Simulation summary

Within transition-state theory on r²SCAN+rVV10, the reaction Hf(MeCp)2Me2 → C14H19Hf* + H* (by C-H scission; Hf(MeCp)2Me2 = dimethylbis(methylcyclopentadienyl)hafnium) at a full inhibitor layer of aniline (bound by aniline → C6H6N* + ½ H2; 2.7 per nm²) on W(110) (clean surface) (1.48 nm² cell, gas at 10 Pa) (remark: not checked against measurements; assumes that the H is carried off; with estimated vibrations) is found to have a log10 of the net rate per site in s⁻¹, ignoring competing reactions (150 °C) of -5.0, a log10 of the net rate per site in s⁻¹, ignoring competing reactions (250 °C) of -4.7 and a log10 of the net rate per site in s⁻¹, ignoring competing reactions (350 °C) of -4.4.